When the transition state of the gas-phase protolysis SnCl4 + H2O2 → Sn(OOH)Cl3 + HCl (singlet path) is calculated with ωB97X-D3(BJ), the d(Sn–Cl) of the breaking bond is 2.76 Å, the Mayer bond order (MBO) of the Sn–Cl bond being broken is 0.46, the d(H–O) of the breaking bond is 1.33 Å, the Mayer bond order (MBO) of the H–O bond being broken is 0.30, the forming Sn–O bond length is 2.06 Å and the MBO of the forming Sn–O bond is 0.70.
We ran ωB97X-D3(BJ) on the gas-phase protolysis Sn(CH3)3Cl + HCl → Sn(CH3)2Cl2 + CH4 and found that its length of the newly formed Sn–Cl bond in the first product is 2.32 Å, its MBO of the newly formed Sn–Cl bond in product 1 is 0.96, its net atomic charge of Sn in the first product by Hirshfeld partitioning is 0.55 e, its new H–C bond length in the second product is 1.10 Å and its second-product Mayer bond order for the newly created H–C bond is 1.00.